DFT results

Within HSE06 at r²SCAN's lattice, In on Hf's site next to N on O's site in monoclinic HfO2 in P21/c (charge +4, at a 3-fold site of O, C1 symmetry, local vibrational mode: the 2nd highest of 3, mainly a stretch of O-N) (remark: its lab check passed, but had no case like this; the structure may be metastable in r2SCAN) is found to have a harm. freq. of 1313 cm⁻¹.
Within r²SCAN+rVV10//rev-vdW-DF2, HF* + O* → OH* + F* on Mo(321) (remark: not checked against measurements) is found to have a ΔEr (each adsorbed species calculated separately) of -1.51 eV.